Calculated properties

Calculations on the band of the O-H stretch of hydrogen-bonded OH bonded to Si (the higher in wavenumber of 2 such; one mode per cell) at the reacting site after the step O-SiH2I* + H2O → O-SiH2(OH)* + HI (earlier: SiH2I2 binds at O-H and loses I as HI) on α-cristobalite SiO2(101) surface with 4.9 single silanol groups per nm² (simulation cell of 1.6 nm²) with PBEsol (remark: the product may have lower forms) yield a mean internuclear distance r of the bonds taking part in the stretch of 0.992 Å.
Calculations on the band of the antisymmetric Si-H stretch of SiH2 bonded to two Si (one mode per cell) at the reacting site after the step Si2H6(g) → Si2H5* + H* (at an adatom and the nearest rest atom (bare Si and bare Si)) on clean Si(111)-2×2 with adatoms (simulation cell of 1.5 nm²) with rev-vdW-DF2 (remark: the product may have lower forms) yield a mean internuclear distance r of the bonds taking part in the stretch of 1.503 Å.